Simulation summary

compound	method	result
delta-CuTi	DFT (r2SCAN)	c-axis resistivity–mean free path product 7.111 10⁻¹⁶ Ω m²
L12 Al3Y	DFT (PBE)	atomic volume 19.3 A^3/atom